Simulation summary

the magnesium tungsten carbide Mg5WC4 [Pmmn] was studied in r2SCANh, where its theoretical band gap equals 2.17 eV.

Be4S5 [C2/c] was studied in hybrid DFT (HSE06), where its theoretical band gap equals 2.71 eV.